{"compound": "BiInTa2Se8", "space_group": "P2", "method": "PET-OMAD-S (machine-learned potential)", "remark": "doubtful: it includes the strain energy of another functional's geometry", "enthalpy of formation [eV per atom]": -0.53}
{"compound": "SrAl2SnO6", "space_group": "P4/mmm", "method": "r²SCAN", "enthalpy of formation [eV per atom]": -2.54}
{"compound": "SrZnF₄", "space_group": "No. 36", "method": "r²SCAN", "enthalpy of formation [eV per atom]": -3.40}
{"compound": "LiVNCl", "space_group": "No. 187", "method": "DFT-LDA", "remark": "doubtful: it includes the strain energy of another functional's geometry", "enthalpy of formation [eV per atom]": -1.28}
{"compound": "LiSbOS", "space_group": "No. 160", "method": "vdW-DF-C09", "enthalpy of formation [eV per atom]": -1.19}
{"compound": "TlCu₄Se₃", "space_group": "No. 123", "method": "GGA-PBEsol", "enthalpy of formation [eV per atom]": -0.17}
{"compound": "Li₂FeP₂Te₆", "space_group": "No. 149", "method": "GGA-PBE", "remark": "doubtful: it includes the strain energy of another functional's geometry", "enthalpy of formation [eV per atom]": -0.20}
{"compound": "TiZr₂Al", "space_group": "No. 166", "method": "SevenNet-l3i5 (machine-learned potential)", "enthalpy of formation [eV per atom]": -0.18}